First-principles data

We ran PBEsol on tetragonal Pt-Au-Zn compound Pt₂AuZn₃ (space group P4/mmm) and found that its volume is 14.4 Å³/atom. We ran GFN1-xTB (tight binding) on Nb12Se3S (space group Fm-3) and found that its volume is 19.4 Å³/atom.